First-principles data

When a Sn dopant on a Si site next to a C dopant on a Si site in alpha-quartz SiO$_2$ in P3$_2$21 is calculated with HSE06 hybrid DFT, the binding energy (positive if they attract) (Fermi level at the valence band's top) is 0.57 eV, the binding energy (positive if they attract) (Fermi level at mid-gap) is 0.55 eV and the binding energy (positive if they attract) (between neutral defects) is 0.55 eV.